compound, symmetry, method, K_0 [GPa], measured
Cd2Zn2S3Se, "Pm, No. 6", PET-OMAD-S+D3(BJ) (machine-learned potential), 67, -
hexagonal-diamond Ge, "P63/mmc, No. 194", PBEsol, 67, "Ge (phase not stated): bulk modulus = 76.8 GPa (single crystal, 73 K, from single-crystal stiffnesses)"